Computed values

Q: What does transition-state theory on optB88-vdW//r2SCAN+rVV10 give for the reaction O-H* + HfCp(NMe2)3 → O-Hf(C5H5)(NMe2)2* + HNMe2 (HfCp(NMe2)3 = (cyclopentadienyl)tris(dimethylamido)hafnium) at a full inhibitor layer of trimethoxy(propyl)silane (bound by Si(nPr)(OMe)3 + H* → SiC5H13O2* + CH4O; 2.8 per nm²), less one molecule per cell, on amorphous SiO2 with 4.1 OH/nm² (surface cell area 1.45 nm², p = 10 Pa) (remark: not checked against measurements; from a constrained structure, not a true saddle; one patch of a glass that a learned potential made; the slab has a lower form; the top may be a constrained point on the way into the layer; with estimated vibrations)?
A: The log10 of the net rate per site in s⁻¹, ignoring competing reactions (150 °C) is -5.5, the log10 of the net rate per site in s⁻¹, ignoring competing reactions (250 °C) is -5.4 and the log10 of the net rate per site in s⁻¹, ignoring competing reactions (350 °C) is -5.3.

Task: estimate the transition-state theory on optB88-vdW//r2SCAN+rVV10 result for the reaction NH2* + FC6H4NH2 → C6H5FN* + NH3 on amorphous Si3N4 with surface densities of 4.3 NH2 and 4.3 NH per nm² (surface cell area 1.16 nm², p = 10 Pa) (remark: r2SCAN+rVV10 missed its lab check on sticking probabilities; its edge-sharing tetrahedra may be unusually reactive; one patch of a glass that a learned potential made; the adsorbed and transition states count from slightly different forms of the surface; the slab has a lower form; with estimated vibrations).
Answer: log10 of the net rate per site in s⁻¹, ignoring competing reactions (150 °C) -10.8, log10 of the net rate per site in s⁻¹, ignoring competing reactions (250 °C) -9.1, log10 of the net rate per site in s⁻¹, ignoring competing reactions (350 °C) -7.8 and log10 of the net rate per site in s⁻¹, ignoring competing reactions (450 °C) -6.9

Q: What does transition-state theory on r2SCAN+rVV10 give for the reaction [C5H14NSi]* + HfCp2Cl2 → Cl* + [C5H14NSi]Hf(C5H5)2Cl* (HfCp2Cl2 = dichlorobis(cyclopentadienyl)hafnium) at a full inhibitor layer of (dimethylamino)trimethylsilane (bound by SiMe3(NMe2) → SiC5H14N* + ½ H2; 1.9 per nm²) on clean (0001) surface of ruthenium (surface cell area 1.57 nm², p = 10 Pa) (remark: not checked against measurements; an unconfirmed saddle; the product can fall back, so it assumes a further step that takes 1 s; with estimated vibrations)?
A: The log10 of the net rate per site in s⁻¹, ignoring competing reactions (150 °C) is -14.1, the log10 of the net rate per site in s⁻¹, ignoring competing reactions (250 °C) is -14.1 and the log10 of the net rate per site in s⁻¹, ignoring competing reactions (350 °C) is -14.2.

Q: What does transition-state theory on rev-vdW-DF2//r2SCAN+rVV10 give for the reaction [C6H6N]* + Hf(OiPr)4 → OiPr* + [C6H6N]Hf(OiPr)3 (Hf(OiPr)4 = tetraisopropoxohafnium) at a full inhibitor layer of aniline (bound by aniline → C6H6N* + ½ H2; 5.4 per nm²), less one molecule per cell, on clean (111) surface of copper (surface cell area 1.48 nm², p = 10 Pa) (remark: not checked against measurements; a surface atom is drawn up, over an unknown barrier; an inhibitor lifts off the surface, over an unknown barrier; from a constrained structure, not a true saddle; the final products' energy is unknown; with estimated vibrations)?
A: The log10 of the net rate per site in s⁻¹, ignoring competing reactions (150 °C) is -28.6, the log10 of the net rate per site in s⁻¹, ignoring competing reactions (250 °C) is -23.9 and the log10 of the net rate per site in s⁻¹, ignoring competing reactions (350 °C) is -20.7.

Task: estimate the transition-state theory on optB88-vdW//r2SCAN+rVV10 result for the reaction O-H* + Hf(MeCp)2Me(OMe) → O-Hf(MeCp)2(OMe)* + CH4 (Hf(MeCp)2Me(OMe) = methoxo(methyl)bis(methylcyclopentadienyl)hafnium) on amorphous Al2O3 with 7.2 OH per nm² (2.22 nm² cell, gas at 10 Pa) (remark: r2SCAN+rVV10 missed its lab check on sticking probabilities; includes a rearrangement of the surface; one patch of a glass that a learned potential made; the slab has a lower form).
Answer: log10 of the net rate per site in s⁻¹, ignoring competing reactions (150 °C) 4.0, log10 of the net rate per site in s⁻¹, ignoring competing reactions (250 °C) 2.8, log10 of the net rate per site in s⁻¹, ignoring competing reactions (350 °C) 1.4 and log10 of the net rate per site in s⁻¹, ignoring competing reactions (450 °C) 0.5

Q: What does transition-state theory on optB88-vdW//r2SCAN+rVV10 give for the reaction Ta(NMe2)5 → Ta(NMe2)4* + NMe2* (Ta(NMe2)5 = pentakis(dimethylamido)tantalum) at a full inhibitor layer of bis(dimethylamino)dimethylsilane (bound by SiMe2(NMe2)2 → SiC4H12N* + C2H6N*; 1.3 per nm²) on clean (110) surface of tungsten (surface cell area 1.48 nm², p = 10 Pa) (remark: not checked against measurements; a product has no bond to the surface, and might desorb; the inhibitors move aside, over an unknown barrier; with estimated vibrations)?
A: The log10 of the net rate per site in s⁻¹, ignoring competing reactions (150 °C) is -34.4, the log10 of the net rate per site in s⁻¹, ignoring competing reactions (250 °C) is -29.0 and the log10 of the net rate per site in s⁻¹, ignoring competing reactions (350 °C) is -25.3.

Q: What does transition-state theory on ωB97M-V//r2SCAN+rVV10 give for the reaction O-H* + TiCl4 → O-TiCl3* + HCl on amorphous HfO2 with 6.7 OH/nm² (surface cell area 1.19 nm², p = 10 Pa) (remark: r2SCAN+rVV10 missed its lab check on sticking probabilities; includes a surface proton's move; one patch of a glass that a learned potential made; the adsorbed molecule has a nearly broken bond)?
A: The log10 of the net rate per site in s⁻¹, ignoring competing reactions (150 °C) is 2.6, the log10 of the net rate per site in s⁻¹, ignoring competing reactions (250 °C) is 4.1, the log10 of the net rate per site in s⁻¹, ignoring competing reactions (350 °C) is 4.2 and the log10 of the net rate per site in s⁻¹, ignoring competing reactions (450 °C) is 4.2.